Simulation summary

formula  symmetry  case  functional  remark  result
In2Al4As3Sb3  P3m1, #156  -  PBEsol  without LO-TO splitting  highest Γ-point phonon frequency 348 cm^-1
BaIrGa2  P6_3/mmc, #194  -  LDA  doubtful: it includes the strain energy of another functional's geometry  energy difference ΔE with respect to the Cmcm phase 28.83 meV per atom
NbWS4  R3m, #160  -  PET-MAD-S 1.6 (machine-learned potential)  doubtful: it includes the strain energy of another functional's geometry  formation enthalpy -1.07 eV per atom
BaAl2ZrO6  P21/c  at 2.5 GPa  PBEsol  -  harmonic mean of the directional hole effective masses 1.405 m_e